DFT results

compound  space group  case  functional  remark  result
NaFeH₃  P6₃/mmc  Cr_{Fe}, 1 in every 6 substituted  DFT (LDA)  doubtful: it includes the strain energy of another functional's geometry  substitution energy E_sub 0.53 eV
Y₃NiIn₂Ga₃  P6̄2m  (101̄0) face, t_film = 6.1 Å  HISS  -  theoretical electronic band gap 0.00 eV